DFT results

[r2SCAN+rVV10] Ir (single atom) / free-standing pristine 1L 1T-TiS2, at its energetically most favourable site (remark: the spin state depends on the k-mesh): site-projected moment of Ir (Hirshfeld scheme) = 0.00 Bohr magnetons, net magnetic moment (spin) = 0.07 Bohr magnetons
[r2SCAN+rVV10] single Ir atom on free-standing graphene with an O-doped divacancy (4 rim C atoms replaced by O), at its energetically most favourable site (remark: the spin state depends on the k-mesh; a lower state that displaces an atom of the sheet isn't counted): site-projected moment of Ir (Hirshfeld scheme) = 0.00 Bohr magnetons, net magnetic moment (spin) = 0 Bohr magnetons